{"compound": "hydroxylated α-cristobalite SiO₂(101) (single silanols, 4.9 OH/nm²)", "system": "band of the symmetric Si-Cl stretch of Cl bonded to Si (one mode per cell) at the reacting site after the step O-SiMe3* + Si2Cl6 → O-Si(SiCl3)Cl2* + SiMe3Cl (earlier: SiMe3(NMe2) binds at O-H and loses NMe2 as HNMe2; SiCl3 = trichlorosilyl), slab model with a cell area of 1.6 nm²", "method": "r²SCAN+rVV10", "remark": "such values missed their lab check in r2SCAN+rVV10; the product may have lower forms; less sure, as it couples to atoms that were held", "harmonic frequency ω [cm-1]": 474, "harmonic wavenumber with deuterium substituted for hydrogen [cm-1]": 472}